First-principles data

Calculations on hexagonal YZrNi₂Si₂ (P6̄m2, No. 187) with DFT (r2SCAN) yield a phonon-limited resistivity at 300 K along the best direction in r2SCAN of 23.88 μΩ cm, a ratio of the highest to the lowest resistivity by direction in r2SCAN of 2.94, a phonon-limited resistivity at 77 K by Ziman's formula in r2SCAN of 3.91 μΩ cm, a rise of the phonon-limited resistivity with temperature at 300 K in r2SCAN of 0.379 % per K, a Drude lifetime of the electrons at 300 K in r2SCAN of 14.1 fs and a plasma energy in r2SCAN of 3.36 eV.